First-principles data

amorphous In-Zn-O with In:Zn = 2:1, O atom (bonded to 3 In and 1 Zn; 2.82 Å from the defect) at an O vacancy (charge +2; the missing O was bonded to 3 In and 1 Zn; nearest metals In at 2.0 Å, Zn at 2.4 Å, In at 2.5 Å, In at 2.6 Å and Zn at 3.2 Å) / r2SCAN (remark: such values missed their lab check; a learned potential made the glass) / quadrupole coupling C_Q of ¹⁷O: -1.75 MHz / field-gradient asymmetry η: 0.87
amorphous In-Ga oxide (In:Ga = 1:2), O atom (bonded to 1 In and 2 Ga at 1.77 to 2.10 Å), defect-free, quenched sample 5 / HSE06 on r2SCAN geometries (remark: such values missed their lab check; a learned potential made the glass) / quadrupole coupling C_Q of ¹⁷O: 4.47 MHz
amorphous multicomponent oxide with In, Ga and Zn cations in a mole ratio of 1:4:1, O atom (bonded to 2 Ga and 1 Zn; to 1 In and 2 Ga without the defect; 2.58 Å from the defect) at an O vacancy (charge +2; the missing O was bonded to 2 Ga and 1 Zn; nearest metals Zn at 2.0 Å, Ga at 2.3 Å, Ga at 2.6 Å, In at 3.0 Å and Ga at 3.7 Å) / LAK on r2SCAN geometries (remark: such values missed their lab check; a learned potential made the glass; includes a lasting rearrangement of the glass) / quadrupole coupling C_Q of ¹⁷O: 5.07 MHz
amorphous In-Ga oxide (In:Ga = 1:5), O atom (of a hydroxyl; neighbours Ga at 1.82 Å (which has 4 O), Ga at 2.05 Å (6 O); H at 0.980 Å; 0.98 Å from the defect) at interstitial H (charge -1; as a hydroxyl; nearest metals Ga at 2.3 Å, Ga at 2.6 Å, In at 2.7 Å, Ga at 2.8 Å and Ga at 3.1 Å) / LAK on r2SCAN geometries (remark: such values missed their lab check; a learned potential made the glass; metals trap two of the electrons, and in HSE06 such forms are almost never as stable as charge +1) / quadrupole coupling C_Q of ¹⁷O: 5.89 MHz / field-gradient asymmetry η: 0.88